First-principles data

Cu2CdSnO4 (P-3m1), at p = 5 GPa by PBEsol → volume 13.7 Å³ per atom
ordered AgCl0.6Br0.4 (Immm) by HSE06@PBE → calculated smallest direct gap 2.233 eV
BaZn2 (Imma), under biaxial strain of -1% in the (001) plane by PBE → longest distance from Ba to its first shell of neighbours 4.512 Å
In6As (R-3m) by BLYP → density of states within about 0.4 eV of the Fermi level 0.547 states/eV per atom